amorphous SiO2 with 4.1 Si-CH3 per nm², etch step (*O)3Si(CH3) + HF(g) + NH3(g) → (*O)3SiF + CH4(g) + NH3(g) (HF replacing CH3, with NH3 as the proton's relay), at the Si that starts bonded to O at 1.62, O at 1.64, O at 1.67 and C at 1.85 Å, whose 1.85 Å bond breaks, 1.45 nm² cell
functional: HSE06-D3(BJ)//r²SCAN+rVV10 with a CCSD(T) cluster correction
remark: r2SCAN+rVV10 missed its lab check on barriers; a lower path may exist; may include the release of crowding strain; one patch of a glass that a learned potential made; one site of one small amorphous model
activation barrier (from the adsorbed state): 2.40 eV
transition-state energy (relative to the separated reactants): 1.45 eV
reverse barrier (from the adsorbed products): 3.56 eV

H-covered Si(001)-2×1, reaction H* + H* → H2(g) (recombinative desorption; both atoms leave one Si atom) with both atoms from the first of two neighbouring top atoms that aren't dimerised (SiH-H and SiH-H), 2.36 nm² cell
functional: ωB97M-V//r²SCAN+rVV10
remark: r2SCAN+rVV10 missed its lab check on barriers
activation barrier: 2.05 eV
reverse barrier (from the adsorbed products): 0.00 eV

H/Ge(110) at a coverage of one H on every top-layer Ge atom, etch step (*Ge)(*GeH)2GeH + H2O(g) + NH3(g) → (*Ge)(*GeH)2Ge(OH) + H2(g) + NH3(g) (H2O replacing H, with NH3 as the proton's relay), 1.36 nm² cell
functional: RPBE//r²SCAN+rVV10
remark: r2SCAN+rVV10 missed its lab check on barriers
activation barrier (from the adsorbed state): 1.82 eV
transition-state energy (relative to the separated reactants): 1.66 eV
reverse barrier (from the adsorbed products): 1.56 eV

Mo(110) surface, no adsorbates or surface termination groups, reaction F* + SiMe3* → SiMe3F (ligand's removal by a reducing agent's fragment; following SiMe3F → SiMe3* + F*; the grafted Si is bonded to three Mo of the surface), 1.12 nm² cell
functional: rev-vdW-DF2//r²SCAN+rVV10
remark: not checked against measurements
activation barrier: 1.27 eV
reverse barrier (from the adsorbed products): 0.68 eV
overall barrier (largest rise from any state to a later one, desorption included): 1.27 eV